Formula; Symmetry; measured; Theory; Result
K3CrMn2P3; Cmme; -; DFT (r2SCAN); computed band gap 0.0 eV
MnAs; F-43m; MnAs (phase not stated): saturation moment per atom = 1.7 μB (saturation moment at 0 K); DFT (r2SCAN); net magnetic moment 2.0 μB per atom
CrS3Th; Pnma; -; hybrid DFT (HSE06); computed least direct gap 2.16 eV
Mn2NiZn; Fm-3m; -; DFT (r2SCAN); bulk modulus 124 GPa
N3WY; Cmme; -; hybrid DFT (HSE06); computed band gap 2.6 eV
Ag5F12H2; P21/c; -; DFT (r2SCAN); "shear modulus 17 GPa; Young's modulus 45 GPa"
AsInMnO5; C2/c; -; DFT (r2SCAN); volume 13 Å³ per atom
HfMnAs; Pnma; -; DFT (r2SCAN); "shear modulus 76 GPa; Young's modulus 192 GPa"
Ba4Sb2Te; I-42d; -; r2SCAN+rVV10; volume 41 Å³ per atom
AlO4P; Pm; -; a fit to the RPA's screening (on r2SCAN's bands); inverse range of the screening 1.36 Å⁻¹
Sc2SnTe5; P-1; -; r2SCAN+rVV10; computed band gap 0.0 eV
BaF6Ru; R-3; -; DFT (r2SCAN); bulk modulus 42 GPa
B2FeMnNi2; P-42m; -; DFT-PBEsol; volume 9 Å³ per atom
PbSnSr; P2/m; -; r2SCAN+rVV10; formation energy -0.6 eV per atom
O3Y2; P63cm; O3Y2 (C): formation enthalpy = -1905.3 kJ/mol (298 K); DFT (r2SCAN); formation energy -3.8 eV per atom
Ga2O5Zr; P2/c; -; DFT (r2SCAN); computed band gap 3.5 eV